At the hybrid DFT (HSE06) level, V4Si3GeS4 (I-42m) shows a computed band gap of 0.0 eV.

At the DFT (r2SCAN) level, Zn3TeS2 (I2_12_12_1) ((001) plane strained biaxially by +2%) shows a longest distance from Zn to its first shell of neighbours of 2.655 Å and a strain normal to the (001) plane of -1.536 %.

At the SevenNet-0 (machine-learned potential) level, BiNbLi2O6 (R-3) shows a bulk modulus of 93 GPa.

According to DFT (PBEsol), ordered NaTaSe0.5S1.5 (P3m1) has an electron effective mass of 0.48 electron masses.